| compound | system | functional | remark | result |
|---|---|---|---|---|
| bare (110) face of tungsten | reaction Mo(CO)6 → Mo(CO)5* + CO* at a full inhibitor layer of acetylacetone (enol) (bound by Hacac → C5H7O2* + ½ H2; 2.7 per nm²), 1.48 nm² surface unit cell | optB88-vdW//r2SCAN+rVV10 | not checked against measurements; other bonds change too; the inhibitors move aside, over an unknown barrier | reaction energy from the separated reactants to the adsorbed products 0.52 eV |
| dissociation of adsorbed MoHCl4 into adsorbed MoCl4 and H on Mo(110) | - | optB88-vdW//rev-vdW-DF2 | this method puts whole depositions too far uphill | reaction energy with each species adsorbed separately -1.13 eV |
| Si40C44H60 model of a-SiC:H at 42 at% H | reaction Si-CH3 + HF → Si-F + CH4 of one molecule with one Si-CH3 bond, for cleavage of one typical Si–C bond of length 1.86 Å, Si center bound to 4 C, departing C bound to 3 H and 1 Si, angles at C of 107°, 113° and 114° to the bond | PBE0-D3(BJ) on r2SCAN+rVV10 geometries | the same calculation in r2SCAN+rVV10 missed its lab check on reaction energies; the glass is a bond-switching model | energy change on reaction (starting from the free gas and the empty glass, by-product lost to the gas phase, negative if energetically favoured) -1.42 eV |
| amorphous TiO2 with 4.1 OH per nm² | reaction MoO2Cl2 → MoO2Cl* + Cl*, 1.46 nm² cell | r2SCAN+rVV10 | not checked against measurements; one patch of a glass that a learned potential made | reaction energy from the separated reactants to the adsorbed products -1.14 eV |